Calculated properties

- a Si dangling bond (backed by one Ge, one O and one Si) near the interface of HfO2/SiO2 on Si0.75Ge0.25(001) strained to Si, 0.6 Å into the Si0.75Ge0.25 from interface 1, the upper (001) face of Si0.75Ge0.25 against SiO2, total charge 0, reaction: among the atoms of Si-Cl + H2O, a step that breaks Si-Cl and O-H and forms Si-O, Hf-Cl and O-H: r2SCAN + harmonic transition-state theory (remark: one path at one site in one model; a more direct path may be much lower; only H's modes are counted, with one too many at the saddle; no tunnelling; not checked against measurements) ratio of forward rate constants for H and D, k_f(H)/k_f(D), at 125 °C 2.2, ratio of forward rate constants for H and D, k_f(H)/k_f(D), at 400 °C 1.6, k_r,H/k_r,D at 125 °C 2.0, k_r,H/k_r,D at 400 °C 1.5